Within r2SCAN+rVV10, 6R-tantalum(IV) sulfide is found to have a crystallographic density D_x of 7.01 g/cm^3, an energy relative to competing phases of 6 meV per atom, an energy of cohesion of 6.03 eV/atom and a DOS(E_F) of 0.54 per eV per atom. As measured, TaS2 (hexagonal) has a density of 6.86 g/cm³ (298 K). As measured, TaS2 (phase not stated) has a cohesive energy of 5.87 eV per atom.
Within r²SCAN, Lu3SbF12 (space group P3m1) is found to have a crystallographic density D_x of 6.41 g/cm^3, an energy relative to competing phases of 94 meV per atom and an energy of cohesion of 5.45 eV/atom.
ErRu2In (space group Fm-3m) was studied in r²SCAN, where its crystallographic density D_x equals 11.49 g/cm^3, its energy relative to competing phases equals 132 meV per atom and its DOS(E_F) equals 1.16 per eV per atom.
Within r2SCAN+rVV10, K3TaTe4 (space group I-43m) is found to have a crystallographic density D_x of 4.44 g/cm^3, an energy relative to competing phases of 19 meV per atom and an energy of cohesion of 3.56 eV/atom.
Within r²SCAN, ZrCo3B2 (space group P6/mmm) is found to have a crystallographic density D_x of 7.90 g/cm^3, an energy of cohesion of 5.85 eV/atom and a DOS(E_F) of 0.489 per eV per atom.
Ca2CoMnO6 (space group P21/c) was studied in r2SCAN+U, where its crystallographic density D_x equals 4.70 g/cm^3 and its energy relative to competing phases equals 70 meV per atom.
Within PBE, La3GaBr3 (space group Pm-3m) is found to have a crystallographic density D_x of 5.19 g/cm^3, an energy relative to competing phases of -46 meV per atom, an energy of cohesion of 4.19 eV/atom and a DOS(E_F) of 0.26 per eV per atom.
Within PBE, Ba2InSbSe5 (space group Cmc21) is found to have a crystallographic density D_x of 5.39 g/cm^3, an energy relative to competing phases of -8 meV per atom and an energy of cohesion of 3.63 eV/atom. As measured, Ba2InSbSe5 (orthorhombic) has a density of 5.65 g/cm³ (153 K, calculated from X-ray cell).
Within PBE, B2 CaTl is found to have a crystallographic density D_x of 6.84 g/cm^3, an energy of cohesion of 2.40 eV/atom and a DOS(E_F) of 0.51 per eV per atom.
Sc(IO3)3 (space group R-3) was studied in r2SCAN+rVV10, where its crystallographic density D_x equals 4.99 g/cm^3, its energy relative to competing phases equals -79 meV per atom and its energy of cohesion equals 3.70 eV/atom.
Within r2SCAN+U, KFeSi2O6 (space group Fdd2) is found to have a crystallographic density D_x of 2.59 g/cm^3. In experiments on KFeSi2O6 (Fe-leucite (tetragonal), I41/a), the density is 2.695 g/cm³ (298 K).
WNiBe (space group Pnma) was studied in r²SCAN, where its crystallographic density D_x equals 12.71 g/cm^3, its energy of cohesion equals 5.66 eV/atom and its DOS(E_F) equals 0.46 per eV per atom.
MgGe5As2 (space group P-4m2) was studied in rev-vdW-DF2, where its crystallographic density D_x equals 4.57 g/cm^3, its energy relative to competing phases equals 43 meV per atom and its DOS(E_F) equals 0.09 per eV per atom.
Within r²SCAN, NbVO5 (space group Pmn21) is found to have a crystallographic density D_x of 4.05 g/cm^3 and an energy of cohesion of 6.27 eV/atom.
TlAuSe (space group Pmma) was studied in r2SCAN+rVV10, where its crystallographic density D_x equals 9.77 g/cm^3 and its energy of cohesion equals 3.23 eV/atom.
Within r²SCAN, ordered K0.5Na0.5C (space group P63/mmc) is found to have a crystallographic density D_x of 1.75 g/cm^3 and an energy of cohesion of 4.15 eV/atom.
Within PBEsol, Cs2TlSb3 (space group P63/mmc) is found to have a crystallographic density D_x of 6.27 g/cm^3 and a DOS(E_F) of 0.36 per eV per atom.
cesium metaphosphate (space group P21/c) was studied in r²SCAN, where its crystallographic density D_x equals 3.77 g/cm^3 and its energy of cohesion equals 4.97 eV/atom.
Within r2SCAN+D4, C6O2Cl4 (space group P21/c) is found to have a crystallographic density D_x of 2.04 g/cm^3 and an energy relative to competing phases of 222 meV per atom.
Within r2SCAN+U, Ba2CoTaO6 (space group C2/c) is found to have a crystallographic density D_x of 7.61 g/cm^3 and an energy relative to competing phases of 18 meV per atom.
Within r²SCAN, Ba2RhH5 (space group I4mm) is found to have a crystallographic density D_x of 4.90 g/cm^3, an energy relative to competing phases of -1 meV per atom and an energy of cohesion of 3.29 eV/atom.
Within r²SCAN, La4NpN5 (space group I4/mmm) is found to have a crystallographic density D_x of 8.01 g/cm^3, an energy relative to competing phases of 13 meV per atom, an energy of cohesion of 5.94 eV/atom and a DOS(E_F) of 0.32 per eV per atom.
CsRb4AuAs2 (space group R-3m) was studied in r2SCAN+rVV10, where its crystallographic density D_x equals 4.82 g/cm^3, its energy relative to competing phases equals -7 meV per atom and its energy of cohesion equals 2.29 eV/atom.
Within r2SCAN+D4, ordered Au2Se0.5S0.5 (space group P4mm) is found to have a crystallographic density D_x of 10.45 g/cm^3 and an energy relative to competing phases of 102 meV per atom.